Calculated properties

Within r2SCAN meta-GGA, Th$_2$CeO$_6$ (Immm) (+0.8% uniaxial strain along [001]) is found to have a longest distance from Ce to its first shell of neighbours of 2.387 Å.